DFT results

r2SCAN meta-GGA predicts that GaMnNi₂ [I4/mmm, no. 139] has a magnetic moment of 1.18 μB per atom. Experiment gives GaMnNi2 (L21, Fm-3m) a saturation moment per atom of 1.04 μB (spontaneous magnetisation at 4.2 or 5 K). r2SCAN meta-GGA gives NiTaV [Amm2, no. 38] a magnetic moment of 0.00 μB per atom.